- C10H10N4NiS4 (C2/c): r2SCAN+rVV10 Bader volume averaged over Ni sites 12.9 Å3, Bader volume averaged over C sites 9.4 Å3, Bader volume averaged over N sites 17.4 Å3, Bader volume averaged over H sites 6.2 Å3, Bader volume averaged over S sites 26.8 Å3
- C12H24Cl2CuMn2N4O8 (P-1): r2SCAN+rVV10 Bader volume averaged over N sites 12.8 Å3, Bader volume averaged over H sites 5.5 Å3, Bader volume averaged over Cu sites 10.7 Å3, Bader volume averaged over Mn sites 10.8 Å3, Bader volume averaged over C sites 7.1 Å3, Bader volume averaged over O sites 16.1 Å3
- Eu2O2(CN2) (P-3m1): r²SCAN Bader volume averaged over Eu sites 15.7 Å3, Bader volume averaged over C sites 7.9 Å3, Bader volume averaged over O sites 13.9 Å3, Bader volume averaged over N sites 18.1 Å3
- strontium thioaluminate (Cccm): r²SCAN Bader volume averaged over Sr sites 19.6 Å3, Bader volume averaged over Al sites 5.1 Å3, Bader volume averaged over S sites 33.3 Å3
- Gd4Ni6Al23 (C2/m): r²SCAN Bader volume averaged over Gd sites 17.9 Å3, Bader volume averaged over Ni sites 28.1 Å3, Bader volume averaged over Al sites 12.9 Å3
- Pd2RhTe4 (C2/m): r²SCAN Bader volume averaged over Pd sites 18.2 Å3, Bader volume averaged over Rh sites 17.4 Å3, Bader volume averaged over Te sites 26.7 Å3
- BaAu3Al (Immm): r²SCAN Bader volume averaged over Ba sites 26.7 Å3, Bader volume averaged over Au sites 29.5 Å3, Bader volume averaged over Al sites 7.9 Å3
- LiAsI4 (C2/c): r2SCAN+rVV10 Bader volume averaged over Li sites 4.2 Å3, Bader volume averaged over As sites 18.8 Å3, Bader volume averaged over I sites 45.4 Å3